| crystal | space group | case | functional | result |
|---|---|---|---|---|
| HfS2Se2V | Cm | neutral Se vacancy defect (Va_Se) (next to 1 Hf and 2 V), 36-atom cell | PBEsol+DMFT | maximum long-time d-shell magnetic moment in the paramagnetic phase 1.536 μ_B; maximum equal-time d-shell moment 2.190 μ_B |
| CrIr3 | P63/mmc | - | PBEsol+DMFT | maximum long-time d-shell magnetic moment in the paramagnetic phase 0.458 μ_B; maximum equal-time d-shell moment 2.100 μ_B; quasiparticle mass enhancement 1.252 |
| FeCoGe4 | Cmmm | - | PBEsol+DMFT | maximum long-time d-shell magnetic moment in the paramagnetic phase 0.434 μ_B; maximum equal-time d-shell moment 1.680 μ_B; quasiparticle mass enhancement 1.480 |
| TiMoSi | Pnma | - | PBEsol+DMFT | maximum long-time d-shell magnetic moment in the paramagnetic phase 0.066 μ_B; maximum equal-time d-shell moment 1.726 μ_B; quasiparticle mass enhancement 1.130 |
| LiO9Ru2Sr3 | P-3 | neutral Sr vacancy defect (v_Sr) (site 1 of 2), 45-atom cell | PBEsol+DMFT | maximum long-time d-shell magnetic moment in the paramagnetic phase 0.603 μ_B; maximum equal-time d-shell moment 1.818 μ_B |
| NbS10Sn2V2 | P-3m1 | substitutional Bi on the Sn site (Bi_Sn), 1 in 6 | PBEsol+DMFT | maximum long-time d-shell magnetic moment in the paramagnetic phase 1.176 μ_B; maximum equal-time d-shell moment 2.030 μ_B |
| Ga3Mn2Ti | - | thin film exposing the (100) face, about 8 Å thick ({110} on the underlying tetragonal axes), with Al for the outermost Ga | PBEsol+DMFT | maximum long-time d-shell magnetic moment in the paramagnetic phase 2.782 μ_B; maximum equal-time d-shell moment 3.126 μ_B |
| wurtzite-stannite Cu2MnSe4Si | - | substitutional Co on the Cu site (Co_Cu), 1 in 8 | PBEsol+DMFT | maximum long-time d-shell magnetic moment in the paramagnetic phase 4.823 μ_B; maximum equal-time d-shell moment 4.842 μ_B |